{"formula": "HfTiCSi", "sg": "Pmn21", "case": "+2.4% biaxial strain in the (001) plane, other dimensions held", "xc": "DFT (PBEsol)", "mean density of states in a window of roughly ±0.2 eV centred on EF [states/eV per atom]": 0.388, "elastic strain energy [meV/atom]": 17.94, "average in-plane stress (σxx + σyy)/2 (tensile > 0) [GPa]": 8.488}